At the DFT-HSE06 level, Pb3SeTe2 (space group C2/c) shows a computed lowest direct bandgap of 1.043 eV.
At the HSEsol level, InGa₂P₂Sb (space group Imm2, orthorhombic) shows a computed lowest direct bandgap of 0.748 eV and a hole effective mass mh* harmonically averaged over directions of 0.146 m0.
At the rev-vdW-DF2 level, the (100) surface plane of Sc₂S₂Se (space group Immm, orthorhombic) (3.7 Å thick film) shows a computed lowest direct bandgap of 1.702 eV.
At the HISS level, the (100) surface plane of Ga₄NPAs₂ (space group I4̄2m, tetragonal) (10.6 Å thick film) shows a computed lowest direct bandgap of 1.011 eV.